DFT results

r2SCAN + SOC run on tetragonal NbMnAu₂ (P4/mmm, #123) finished: orbital moment of Mn for c-axis magnetisation = 0.006 Bohr magnetons, m_orb(Mn) for M ∥ a = -0.001 Bohr magnetons
r2SCAN + SOC run on tetragonal CoPt₉Ga₂ (P4/mmm, #123) finished: orbital moment of Co for c-axis magnetisation = 0.050 Bohr magnetons, m_orb(Co) for M ∥ a = 0.047 Bohr magnetons
r2SCAN + SOC run on monoclinic bismuth chromite (BiCrO₃) (P2₁/c, #14) finished: mL(Cr) with the spin axis along [1 0 0.35] = -0.031 Bohr magnetons
r2SCAN + SOC run on monoclinic RhPt₆Au (C2/m, #12) finished: mL(Rh) with the spin axis along [−0.14 0 1] = -0.007 Bohr magnetons, mL(Au) with the spin axis along [−0.14 0 1] = 0.005 Bohr magnetons, Rh orbital moment for magnetization along the b axis = 0.010 Bohr magnetons, Au orbital moment for magnetization along the b axis = 0.008 Bohr magnetons
r2SCAN + SOC run on hexagonal Y₆FeGa₂ (P-62m, #189) finished: μ_orb of Fe (spins ∥ [210]) = 0.054 Bohr magnetons, orbital moment of Fe for c-axis magnetisation = 0.046 Bohr magnetons
r2SCAN + SOC run on rhombohedral SrCoNi₂ (R-3m, #166) finished: orbital moment of Co for c-axis magnetisation = 0.055 Bohr magnetons
r2SCAN + SOC run on tetragonal Ta₂FeIr₉ (P4/mmm, #123) finished: orbital moment of Ta for c-axis magnetisation = -0.008 Bohr magnetons
r2SCAN + SOC run on rhombohedral Mn₃FeSi₄ (R3, #146) finished: orbital moment of Mn for c-axis magnetisation = 0.030 Bohr magnetons, orbital moment of Fe for c-axis magnetisation = 0.053 Bohr magnetons, m_orb(Mn) for M ∥ a = 0.027 Bohr magnetons, m_orb(Fe) for M ∥ a = 0.040 Bohr magnetons
r2SCAN + SOC run on orthorhombic La₂CoSi (Amm2, #38) finished: mL(Co) with the spin axis along [0 0.91 1] = 0.092 Bohr magnetons, mL(Co) with the spin axis along [0 1 −0.16] = 0.086 Bohr magnetons
r2SCAN + SOC run on BaRhIrCu (R3m) finished: orbital moment of Ba for c-axis magnetisation = 0.000 Bohr magnetons, orbital moment of Rh for c-axis magnetisation = 0.046 Bohr magnetons, orbital moment of Ir for c-axis magnetisation = 0.079 Bohr magnetons, m_orb(Ba) for M ∥ a = -0.003 Bohr magnetons
r2SCAN + SOC run on hexagonal Sc₃Zr₃MnTe₂ (P-62m, #189) finished: orbital moment of Zr for c-axis magnetisation = -0.002 Bohr magnetons, m_orb(Zr) for M ∥ a = -0.002 Bohr magnetons
r2SCAN + SOC run on Hf2Mn3Al (P63/mmc) finished: orbital moment of Mn for c-axis magnetisation = -0.018 Bohr magnetons, μ_orb of Hf (spins ∥ [110]) = -0.025 Bohr magnetons, μ_orb of Mn (spins ∥ [110]) = -0.011 Bohr magnetons